Computed values

1. AcAu₃Ge (actinium gold germanide) (I4mm, tetragonal), (112)-oriented surface: RPBE E_ads(H) from RPBE 0.04 eV, DFT-RPBE OH adsorption energy -0.85 eV, RPBE adsorption energy of H relative to that of OH 0.89 eV
2. Cs-Au-Sn compound Cs₄Au₇Sn₂ (R3̄m, rhombohedral), (0001)-oriented surface: RPBE (remark: relaxed again to a volume 11% larger than its try's) E_ads(H) from RPBE 0.02 eV
3. Ta₃C₂ (tantalum carbide) (P3̄m1, trigonal), (011̄7)-oriented surface: RPBE E_ads(H) from RPBE -1.10 eV, DFT-RPBE OH adsorption energy -1.822 eV, RPBE adsorption energy of H relative to that of OH 0.72 eV
4. Nd₇Se₈ (neodymium selenide) (Fm3̄m, cubic), (100)-oriented surface: RPBE E_ads(H) from RPBE 0.24 eV
5. YCu₄Ge₂ (yttrium copper germanide) (P4₂/mnm, tetragonal): RPBE E_ads(H) from RPBE -0.208 eV, DFT-RPBE CO adsorption energy -0.63 eV, RPBE adsorption energy of H relative to that of CO 0.42 eV
6. CeNi2Cu2Al (Cmmm), (110) surface: RPBE E_ads(H) from RPBE -0.65 eV, E_ads(S) from RPBE -2.63 eV, DFT-RPBE ΔΔE_ads(H − S) 1.97 eV
7. ZrTaN (zirconium tantalum nitride) (P4/nmm, tetragonal), (001)-oriented surface: RPBE E_ads(H) from RPBE 0.27 eV, E_ads(N) from RPBE 1.07 eV, DFT-RPBE ΔΔE_ads(H − N) -0.803 eV
8. ordered Mg₀.₂₅Hg₀.₇₅S (P4̄3m, cubic), (100)-oriented surface: RPBE E_ads(H) from RPBE 0.93 eV
9. Ag8In3 (C2/m), (113) surface: RPBE (remark: relaxed again to a volume 8% larger than its try's) E_ads(H) from RPBE 0.29 eV
10. Mn-Fe-Al compound MnFe₃Al₄ (I4/mmm, tetragonal), (110)-oriented surface, slab: large: RPBE E_ads(H) from RPBE -0.33 eV, E_ads(S) from RPBE -1.69 eV, DFT-RPBE ΔΔE_ads(H − S) 1.37 eV
11. inverse perovskite Sc₃InN, (100)-oriented surface, slab: large: RPBE E_ads(H) from RPBE -0.75 eV, E_ads(N) from RPBE -2.97 eV, DFT-RPBE ΔΔE_ads(H − N) 2.224 eV
12. Cu3AsTe4 (P-43m), (111) surface: RPBE E_ads(H) from RPBE 0.18 eV, E_ads(Cl) from RPBE -0.02 eV, DFT-RPBE ΔΔE_ads(H − Cl) 0.19 eV